Simulation summary

According to B3LYP-D4/C-PCM with no outer waters, [Fe(C₂H₃O₂)₂(H₂O)₄] dissolved in water (octahedral, quintet, ligand bound by 2 carboxyl O; ligand, in any protonation state: acetate) has a shortest bond length from Fe to the ligand's carboxyl O of 2.071 Å, a longest bond length from Fe to the ligand's carboxyl O of 2.093 Å, a shortest bond length from Fe to water of 2.191 Å and a longest bond length from Fe to water of 2.215 Å.